| compound | space group | observed | functional | formation energy from the elements [eV atom⁻¹] |
|---|---|---|---|---|
| FeScIrO6 | #163 | - | r²SCAN+U | -1.83 |
| ScNb2O6 | #14 | - | r²SCAN | -3.12 |
| La2NiPdO6 | #148 | - | r²SCAN+U | -2.42 |
| SnGeVO6 | #102 | - | r²SCAN+U | -2.10 |
| Sr2InGaS5 | Cmc21 | - | r²SCAN | -1.57 |
| Sr3SnSe4 | #25 | - | r²SCAN+rVV10 | -1.89 |
| BaTa2O6 | #51 | - | r²SCAN | -3.26 |
| dwornikite (NiSO4·H2O) | - | - | r²SCAN+U | -1.42 |
| Y3PN5 | I4/mcm | - | r²SCAN | -1.46 |
| GaMoSbO6 | #102 | - | r²SCAN | -1.85 |
| calcite-type MgCO3 | - | formation enthalpy = -1112 kJ/mol (298 K) | r²SCAN | -2.21 |
| hexagonal elpasolite Cs2NaAlF6 | #166 | - | r²SCAN | -3.44 |
| HgZn2Se3 | #9 | - | r²SCAN+rVV10 | -0.62 |
| La3BeCrS7 | #173 | - | r²SCAN | -1.98 |
| Cu2ZnGeTe2S2 | C2 | - | r²SCAN | -0.36 |
| orthorhombic Ga2Se3 | - | Ga2Se3 (cubic, F-43m): formation enthalpy = -408.8 kJ/mol (298 K) | r²SCAN+rVV10 | -0.69 |
| CaCoF6 | R-3 | - | r²SCAN+U | -2.70 |
| Zr3N2 | #71 | - | r²SCAN | -1.60 |
| Ba3SiS5 | #62 | - | r²SCAN+rVV10 | -2.05 |
| cubic perovskite RbHgF3 | - | - | r²SCAN | -2.16 |
| W2MoSe4S2 | #156 | - | r²SCAN+rVV10 | -0.74 |
| CuGaTeS | #24 | - | r²SCAN | -0.46 |
| gamma-NaFeO2 | - | NaFeO2 (orthorhombic, Pna21): formation enthalpy = -698.3 kJ/mol (298 K) | r²SCAN+U | -1.79 |
| Li8N2Te | #109 | - | r²SCAN | -0.68 |